Computed values

r²SCAN run on FeTaF6 (Fm-3m), +1% uniaxial strain along [001] finished: density of states within about 0.2 eV of the Fermi energy = 0.629 states/eV per atom, spin polarisation near the Fermi level = -100 %, maximum local spin moment = 3.424 μB, energy difference ΔE with respect to the unstrained lattice = -3.994 meV per atom, axial stress under uniaxial loading (tensile positive) = 0.507 GPa
LDA run on YCuInGa4 (P4/mmm) finished: calculated band gap = 0.00 eV
HSEsol+SOC run on InAl4SbAs4 (R3m), -1% (11-20) biaxial strain finished: cell volume per atom = 24.4 Å^3/atom
HSE run on TaNb2Au6 (R-3m), at 2 gigapascals finished: lowest Γ-point phonon frequency excluding acoustic modes (imaginary reported as negative) = 51.08 cm-1
GGA-PBEsol run on NiCu2 (P-3m1) finished: cell volume per atom = 10.9 Å^3/atom
r2SCAN+SOC run on Ti3WCu2 (P4/mmm) finished: density of states within about 0.2 eV of the Fermi energy = 1.173 states/eV per atom
rMS-RPBEl run on Ba3La (Fm-3m) finished: cell volume per atom = 56.8 Å^3/atom
HSE run on Sr2SnS3 (C2/c) (remark: doubtful: it includes the strain energy of another functional's geometry) finished: formation energy from the elements = -1.67 eV/atom
AM05 run on V2CuAl (P4/mmm) finished: density of states within about 0.2 eV of the Fermi energy = 0.880 states/eV per atom, ⟨vF⟩ = 3.104 10⁵ m/s
PET-OMat-S (machine-learned potential) run on ScAsS (P4/nmm) finished: formation energy from the elements = -1.34 eV/atom
HSE run on Cs2AlCl5 (I4mm) finished: calculated band gap = 5.64 eV
HISS run on AgYSSe (R3m), in the unit cell of NaYSSe (remark: without LO-TO splitting) finished: top zone-centre optical mode = 249 cm-1
MACE-MPA-0 (machine-learned potential) run on TaNbW2Mo8 (P-1), -1.2% (100) biaxial strain finished: cell volume per atom = 15.9 Å^3/atom
ωB97X run on Na2SiSO6 (R3) finished: calculated lowest direct bandgap = 11.74 eV
revM06 run on Na2TlInCl4 (P2/m), in the unit cell of Na2TlInBr4 finished: calculated lowest direct bandgap = 5.443 eV
LAK run on Co3Al2Ge2 (Immm), +0.5% (100) biaxial strain finished: calculated band gap = 0.00 eV